DFT results

## scandium substitution for nickel at the NiGe(101)/Ge(111) interface, at a coverage of 0.9 × 10¹⁴ atoms cm⁻²
DFT (r2SCAN) results
remark: another sort of site lies lower; a nearly equal site gives another shift; the Fermi level reaches a band edge; an idealized interface; this method failed its lab check
ΔSBH for electrons (doped − undoped): -0.03 eV